First-principles data

| Formula | Space group | Theory | Remark | Mixing enthalpy with respect to I41/a BaMoO4 and I41/a PbMoO4 [meV atom⁻¹] |
|---|---|---|---|---|
| BaPbMo2O8 | #82 | revTPSS | doubtful: it includes the strain energy of another functional's geometry | 8.457 |